{"compound": "monoclinic HfO2", "space_group": "P21/c", "system": "Ba on Hf's site next to interstitial F, charge 0, spin 1/2, about C1 symmetry, nucleus: O with 2 Hf at 2.08 to 2.23 Å, 1 O at 2.33 Å and 1 Ba at 2.43 Å, with the most spin", "method": "HSE", "remark": "a lower, rearranged state exists", "oxygen-17 hyperfine interaction tensor eigenvalue closest to zero [MHz]": 60.5, "intermediate-magnitude principal value of the ¹⁷O hyperfine tensor [MHz]": 60.9, "oxygen-17 hyperfine interaction tensor eigenvalue farthest from zero [MHz]": -278, "core-polarization contribution to the ¹⁷O isotropic hyperfine coupling constant [MHz]": 96.6}
{"compound": "sapphire (aluminium oxide)", "system": "(Ga(Al) + Mg(Al)) complex, charge +1, spin 1, about C1 symmetry, nucleus: O with 4 Al at 1.87 to 2.01 Å, 2.5 Å from the atom with the most spin", "method": "HSE", "oxygen-17 hyperfine interaction tensor eigenvalue closest to zero [MHz]": 2.74, "intermediate-magnitude principal value of the ¹⁷O hyperfine tensor [MHz]": 2.84, "oxygen-17 hyperfine interaction tensor eigenvalue farthest from zero [MHz]": -28.9, "core-polarization contribution to the ¹⁷O isotropic hyperfine coupling constant [MHz]": 8.75}